Calculated properties

amorphous SiO₂ film surface with an areal OH density of 4.1/nm², reaction O-H* + HfCp(OMe)3 → O-Hf(C5H5)(OMe)2* + MeOH (HfCp(OMe)3 = (cyclopentadienyl)trimethoxohafnium) at a full inhibitor layer of acetic acid (bound by AcOH + OH* → C2H3O2* + H2O; 3.4 per nm²), less one molecule per cell,, 1.45 nm² surface unit cell, gas-phase pressure of 10 Pa / transition-state theory on optB88-vdW//r2SCAN+rVV10 (remark: not checked against measurements; one patch of a glass that a learned potential made; the slab has a lower form; with estimated vibrations) / log10(r_net / s⁻¹) per site at 150 °C, competing reactions neglected: 4.1 / log10(r_net / s⁻¹) per site at 250 °C, competing reactions neglected: 3.2 / log10(r_net / s⁻¹) per site at 350 °C, competing reactions neglected: 2.0
bare Cu(111), reaction AlH3(NMe3) → AlH2(NMe3)* + H* (AlH3(NMe3) = trihydrido(trimethylamine)aluminium), 0.88 nm² cell, gas at 10 Pa / transition-state theory on rev-vdW-DF2//r2SCAN+rVV10 (remark: this method missed its lab check on sticking probabilities; assumes that the H is carried off; no saddle was found) / log10(r_net / s⁻¹) per site at 150 °C, competing reactions neglected: 4.4 / log10(r_net / s⁻¹) per site at 250 °C, competing reactions neglected: 4.4 / log10(r_net / s⁻¹) per site at 350 °C, competing reactions neglected: 4.3 / log10(r_net / s⁻¹) per site at 450 °C, competing reactions neglected: 4.3
clean ruthenium (0001) surface, reaction Ru(tmm)(CO)3 → C7H5O3Ru* + H* (by C-H scission; Ru(tmm)(CO)3 = tricarbonyl(trimethylenemethane)ruthenium) at a full inhibitor layer of hexanethiol (bound by HexSH → C6H13S* + ½ H2; 5.7 per nm²), less one molecule per cell,, 1.57 nm² surface unit cell, gas-phase pressure of 10 Pa / transition-state theory on optB88-vdW//r2SCAN+rVV10 (remark: not checked against measurements; assumes that the H is carried off; with estimated vibrations) / log10(r_net / s⁻¹) per site at 150 °C, competing reactions neglected: -10.6 / log10(r_net / s⁻¹) per site at 250 °C, competing reactions neglected: -8.8 / log10(r_net / s⁻¹) per site at 350 °C, competing reactions neglected: -7.6
amorphous WO3 with 4.1 OH per nm² (a model of tungsten's native oxide), reaction O-H* + HfCp2Cl2 → O-Hf(C5H5)Cl2* + CpH (HfCp2Cl2 = dichlorobis(cyclopentadienyl)hafnium), 1.46 nm² cell, gas at 10 Pa / transition-state theory on r2SCAN+rVV10 (remark: this method missed its lab check on sticking probabilities; a lower path may exist; one patch of a glass that a learned potential made; with estimated vibrations) / log10(r_net / s⁻¹) per site at 150 °C, competing reactions neglected: -5.5 / log10(r_net / s⁻¹) per site at 250 °C, competing reactions neglected: -4.9 / log10(r_net / s⁻¹) per site at 350 °C, competing reactions neglected: -4.4 / log10(r_net / s⁻¹) per site at 450 °C, competing reactions neglected: -4.1
hexagonal-phase La₂O₃(0001) hydroxylated to 10.0 OH groups/nm², reaction OH* + aniline → NHPh* + H2O, 1.20 nm² surface unit cell, gas-phase pressure of 10 Pa / transition-state theory on rev-vdW-DF2//r2SCAN+rVV10 (remark: this method missed its lab check on sticking probabilities; includes a rearrangement of the surface; the slab has a lower form; the surface has many forms, and lower ones may exist) / log10(r_net / s⁻¹) per site at 150 °C, competing reactions neglected: -4.8 / log10(r_net / s⁻¹) per site at 250 °C, competing reactions neglected: -3.3 / log10(r_net / s⁻¹) per site at 350 °C, competing reactions neglected: -2.3 / log10(r_net / s⁻¹) per site at 450 °C, competing reactions neglected: -1.6
amorphous TiO₂ film surface with an areal OH density of 4.1/nm², reaction O-H* + Hf(NMe2)4 → O-Hf(NMe2)3* + HNMe2 (Hf(NMe2)4 = tetrakis(dimethylamido)hafnium) at a full inhibitor layer of 3-hexyne (bound by hexyne + H* → C6H11*; 2.7 per nm²), 1.46 nm² surface unit cell, gas-phase pressure of 10 Pa / transition-state theory on HSE06-D3(BJ)//r2SCAN+rVV10 (remark: not checked against measurements; an unconfirmed saddle; one patch of a glass that a learned potential made; with estimated vibrations) / log10(r_net / s⁻¹) per site at 150 °C, competing reactions neglected: -11.5 / log10(r_net / s⁻¹) per site at 250 °C, competing reactions neglected: -10.6 / log10(r_net / s⁻¹) per site at 350 °C, competing reactions neglected: -9.9
amorphous Al₂O₃ film surface with an areal OH density of 7.2/nm², reaction O-H* + PH3 → O-PH2* + H2, 1.11 nm² surface unit cell, gas-phase pressure of 10 Pa / transition-state theory on optB88-vdW//r2SCAN+rVV10 (remark: r2SCAN+rVV10 missed its lab check on sticking probabilities; includes a surface proton's move; one patch of a glass that a learned potential made; other bonds change too; the slab has a lower form) / log10(r_net / s⁻¹) per site at 150 °C, competing reactions neglected: -21.4 / log10(r_net / s⁻¹) per site at 250 °C, competing reactions neglected: -17.2 / log10(r_net / s⁻¹) per site at 350 °C, competing reactions neglected: -14.3 / log10(r_net / s⁻¹) per site at 450 °C, competing reactions neglected: -12.2
clean tungsten (110) surface, reaction [C2H3O2]* + Mo(NMe2)4 → NMe2* + [C2H3O2]Mo(NMe2)3* (Mo(NMe2)4 = tetrakis(dimethylamido)molybdenum) at a full inhibitor layer of acetic acid (bound by AcOH → C2H3O2* + ½ H2; 7.4 per nm²), less one molecule per cell,, 1.48 nm² surface unit cell, gas-phase pressure of 10 Pa / transition-state theory on optB88-vdW//r2SCAN+rVV10 (remark: not checked against measurements; a structure isn't fully relaxed; from a constrained structure, not a true saddle; the final products' energy is unknown; with estimated vibrations) / log10(r_net / s⁻¹) per site at 150 °C, competing reactions neglected: -78.1 / log10(r_net / s⁻¹) per site at 250 °C, competing reactions neglected: -64.4 / log10(r_net / s⁻¹) per site at 350 °C, competing reactions neglected: -55.0
clean molybdenum (110) surface, reaction MoOF4 → MoF4* + O* at a full inhibitor layer of aniline (bound by aniline → C6H6N* + ½ H2; 2.6 per nm²), 1.54 nm² surface unit cell, gas-phase pressure of 10 Pa / transition-state theory on r2SCAN+rVV10 (remark: not checked against measurements; an unconfirmed saddle; each molecule is taken to wait as the bound ion; the adsorbed precursor is ionized, so this holds only at about one per cell; the product can fall back, so it assumes a further step that takes 1 s; with estimated vibrations) / log10(r_net / s⁻¹) per site at 250 °C, competing reactions neglected: -3.7 / log10(r_net / s⁻¹) per site at 400 °C, competing reactions neglected: -3.2 / log10(r_net / s⁻¹) per site at 550 °C, competing reactions neglected: -4.3
amorphous Si3N4 with 4.3 NH2 and 4.3 NH per nm², reaction [C11H19O2]* + Ru(EtCp)2 → EtCp* + [C11H19O2]Ru(EtCp) (Ru(EtCp)2 = bis(ethylcyclopentadienyl)ruthenium) at a full inhibitor layer of 2,2,6,6-tetramethyl-3,5-heptanedione (enol) (bound by Hthd + NH2* → C11H19O2* + NH3; 1.7 per nm²), less one molecule per cell,, 1.16 nm² cell, gas at 10 Pa / transition-state theory on ωB97M-V//r2SCAN+rVV10 (remark: not checked against measurements; crowded by its periodic images; from a constrained structure, not a true saddle; its edge-sharing tetrahedra may be unusually reactive; one patch of a glass that a learned potential made; the final products' energy is unknown; the reference layer relaxed to a lower form; the slab has a lower form; with estimated vibrations) / log10(r_net / s⁻¹) per site at 150 °C, competing reactions neglected: -79.6 / log10(r_net / s⁻¹) per site at 250 °C, competing reactions neglected: -64.6 / log10(r_net / s⁻¹) per site at 350 °C, competing reactions neglected: -54.5
amorphous HfO₂ film surface with an areal OH density of 6.7/nm², reaction C2H2N3* + H* → triazole at a full inhibitor layer of 1,2,4-triazole (bound by triazole + OH* → C2H2N3* + H2O; 4.2 per nm²), surface cell area 1.19 nm² / transition-state theory on rev-vdW-DF2//r2SCAN+rVV10 (remark: r2SCAN+rVV10 missed its lab check on layers' densities and losses; one patch of a glass that a learned potential made; other bonds change too; the loss may only thin the layer) / log10(r_net / s⁻¹) per site at 150 °C, competing reactions neglected: 0.6 / log10(r_net / s⁻¹) per site at 250 °C, competing reactions neglected: 3.9 / log10(r_net / s⁻¹) per site at 350 °C, competing reactions neglected: 5.8 / log10(r_net / s⁻¹) per site at 450 °C, competing reactions neglected: 7.0
Cu2O(100) with 5.6 bridging OH per nm² (a model of copper's native oxide), reaction O-[C4H12NSi]* + HfCl4 → O-HfCl3* + [C4H12NSi]Cl at a full inhibitor layer of bis(dimethylamino)dimethylsilane (bound by SiMe2(NMe2)2 + H* → SiC4H12N* + C2H7N; 1.4 per nm²), less one molecule per cell,, 1.43 nm² cell, gas at 10 Pa / transition-state theory on rev-vdW-DF2//r2SCAN+rVV10 (remark: not checked against measurements; with estimated vibrations) / log10(r_net / s⁻¹) per site at 350 °C, competing reactions neglected: -4.6
bare TiN(100), reaction MoF6 → MoF5* + F* at a full inhibitor layer of butylphosphonic acid (bound by BuPO3H2 → PC4H10O3* + ½ H2; 5.6 per nm²), 1.78 nm² cell, gas at 10 Pa / transition-state theory on optB88-vdW//r2SCAN+rVV10 (remark: not checked against measurements; from a constrained structure, not a true saddle; its electronic state is in doubt; the adsorbed precursor is ionized, so this holds only at about one per cell; the final products' energy is unknown; with estimated vibrations) / log10(r_net / s⁻¹) per site at 250 °C, competing reactions neglected: -54.2 / log10(r_net / s⁻¹) per site at 400 °C, competing reactions neglected: -42.3 / log10(r_net / s⁻¹) per site at 550 °C, competing reactions neglected: -34.7
H-passivated Ge(100)-2×1 with each dimer atom bonded to one H, reaction Ge-H* + GeCl4 → Ge-Cl* + GeHCl3, 1.28 nm² surface unit cell, gas-phase pressure of 10 Pa / transition-state theory on HSE06-D3(BJ)//r2SCAN+rVV10 (remark: r2SCAN+rVV10 missed its lab check on sticking probabilities; with estimated vibrations) / log10(r_net / s⁻¹) per site at 150 °C, competing reactions neglected: -8.1 / log10(r_net / s⁻¹) per site at 250 °C, competing reactions neglected: -6.4 / log10(r_net / s⁻¹) per site at 350 °C, competing reactions neglected: -5.3 / log10(r_net / s⁻¹) per site at 450 °C, competing reactions neglected: -4.4
hydroxylated m-ZrO₂(-111) with 4.5 × 10¹⁴ bridging OH/cm², reaction O-[C5H13O2Si]* + Hf(NMe2)4 → O-Hf(NMe2)3* + [C5H13O2Si]NMe2* (Hf(NMe2)4 = tetrakis(dimethylamido)hafnium) at a full inhibitor layer of trimethoxy(propyl)silane (bound by Si(nPr)(OMe)3 + H* → SiC5H13O2* + CH4O; 2.3 per nm²), less one molecule per cell,, 1.33 nm² surface unit cell, gas-phase pressure of 10 Pa / transition-state theory on ωB97M-V//r2SCAN+rVV10 (remark: not checked against measurements; from a constrained structure, not a true saddle; the product can fall back, so it assumes a further step that takes 1 s; the true top may be higher; with estimated vibrations) / log10(r_net / s⁻¹) per site at 150 °C, competing reactions neglected: -27.7 / log10(r_net / s⁻¹) per site at 250 °C, competing reactions neglected: -22.4 / log10(r_net / s⁻¹) per site at 350 °C, competing reactions neglected: -18.8